[r²SCAN] C at the Σ = 9 (114)[1-10] symmetric tilt grain boundary in fcc Rh, interstitial solute, areal density 0.82 nm⁻²: shortest C-Rh distance = 1.99 Å, Bader charge of the C solute = -0.59 e, expansion normal to the boundary, relative to the clean one = 0.05 Å